Computed values

crystal, symmetry, case, theory, remark, result
AlGa6N7, C2/m, biaxially strained by -0.5% in the (100) plane, DFT (PBE), -, ΔE vs. the undeformed cell 0.562 meV atom⁻¹; mean in-plane stress (negative in compression) -1.915 GPa
4H-silicon carbide, -, biaxially strained by +2.4% in the (0001) plane, PET-OMAD-S (machine-learned potential), -, ΔE vs. the undeformed cell 20.34 meV atom⁻¹; mean in-plane stress (negative in compression) 12.54 GPa
GeNi2Pt2Si3, P4mm, biaxially strained by +1% in the (001) plane, PET-OMat-S (machine-learned potential), -, ΔE vs. the undeformed cell 1.685 meV atom⁻¹; mean in-plane stress (negative in compression) 1.952 GPa
InGa2AlO6, R3, "+1% uniaxial strain along [1-100], other dimensions held", SevenNet-0 (machine-learned potential), -, ΔE vs. the undeformed cell 1.022 meV atom⁻¹; uniaxial stress σ (positive in tension) 3.086 GPa
AsPSnZn, Pmm2, +1% uniaxial deformation along [010], DFT (r2SCAN), -, ΔE vs. the undeformed cell 0.746 meV atom⁻¹; uniaxial stress σ (positive in tension) 1.071 GPa
cubic LAO, -, shear strain of +2.25% between the [001] and [110] directions, DFT (PBEsol), -, ΔE vs. the undeformed cell 2.703 meV atom⁻¹; shearing stress (τ) 3.601 GPa
Ti3PtSi4, Pm, "-4.5% uniaxial strain along [001], other dimensions held", DFT (r2SCAN), doubtful, ΔE vs. the undeformed cell 17.66 meV atom⁻¹
orthorhombic calcium bromide, -, "+1% uniaxial deformation along [010], cell otherwise fixed", PET-OMat-S (machine-learned potential), -, ΔE vs. the undeformed cell 0.238 meV atom⁻¹; uniaxial stress σ (positive in tension) 0.290 GPa